According to HSE06, PdAuSn6 (R-3) has a V/N of 25 A^3/atom.